formula, symmetry, method, electron Fröhlich coupling constant, polaron binding energy for electrons [meV], electron-polaron mass m_pol [m₀], mean longitudinal optical phonon energy [meV]
Ca5Ge3O11, P-1, r²SCAN, 2.52, 146, 0.79, 56